Calculated properties

Crystal & Symmetry & Case & Method & Interaction energy of the pair (negative for attraction) [eV] \\
\hline
Ru8PtRh3 & C2 & far pair & MACE-MPA-0 (machine-learned potential) & 0.117 \\